Computed values

We ran r²SCAN on a neutral vacancy on the N sublattice in HfTiN₂ (P6₃/mmc) (N-rich) and found that its formation energy is 3.37 eV.

When the (332) surface of Tl3YO6 (Ia-3) is calculated with r²SCAN, the surface energy is 0.85 J/m².

When Cd₃Sb₂Br₆ (R3̄m) is calculated with vdW-DF3-opt2, the net magnetic moment is 0.00 μB per atom.

We ran r²SCAN on MoPt (Pmma) and found that its volume is 15.1 Å³ per atom.